Simulation summary

With r2SCAN+rVV10, we obtain for SbSe$_4$Te in P2/m, no. 10 (remark: with most of the surface rearranged) an equilibrium crystal shape (ECS) elongation of 1.15, an equilibrium crystal shape (ECS) flatness of 1.78, a relative area of the most exposed facet family in the Wulff construction of 39 %, a mean surface energy of the equilibrium morphology of 0.284 J m⁻², a formation energy of a 5-nanometer particle of -0.022 eV/atom and a sphericity (Wulff construction) of 0.86. With r2SCAN+rVV10, we obtain for thiospinel CuTi2S4 in Fd-3m (remark: with most of the surface rearranged) an equilibrium crystal shape (ECS) elongation of 1, an equilibrium crystal shape (ECS) flatness of 1, a mean surface energy of the equilibrium morphology of 0.807 J m⁻², a formation energy of a 5-nanometer particle of -1.260 eV/atom and a sphericity (Wulff construction) of 0.92. Calculations on DyNi2Si2 in #139 with r2SCAN meta-GGA yield an equilibrium crystal shape (ECS) elongation of 1, an equilibrium crystal shape (ECS) flatness of 1.246, a mean surface energy of the equilibrium morphology of 1.73 J m⁻², a formation energy of a 5-nanometer particle of -0.680 eV/atom and a sphericity (Wulff construction) of 0.93. Calculations on Mg$_2$OSc$_6$ in Fm$\bar{3}$m, no. 225 with r2SCAN+rVV10 yield an equilibrium crystal shape (ECS) elongation of 1, an equilibrium crystal shape (ECS) flatness of 1, a mean surface energy of the equilibrium morphology of 1.261 J m⁻², a formation energy of a 5-nanometer particle of -0.496 eV/atom and a sphericity (Wulff construction) of 0.94.